According to rev-vdW-DF2, aniline inhibitor adsorbed on uncovered Ru(10-10) (coverage 1.09 × 10¹⁴ cm⁻², molecular state) has a length of the shortest adsorbate-to-surface C-Ru bond of 2.15 Å.